P63mc CdSe(10-10) on Fm-3m Rb2TeCl6(111) was studied in r2SCAN+rVV10 with HSE06 band edges, where its valence band discontinuity ΔEv (positive if higher in CdSe) equals 1.28 eV and its conduction band discontinuity ΔEc (positive if higher in CdSe) equals -0.342 eV.
Within r2SCAN+rVV10 with HSE06 band edges, monoclinic hafnium triselenide (001) on a tetragonal zinc silicon arsenide (100) substrate is found to have a valence band discontinuity ΔEv (positive if higher in HfSe₃) of -0.448 eV and a conduction band discontinuity ΔEc (positive if higher in HfSe₃) of -1.32 eV.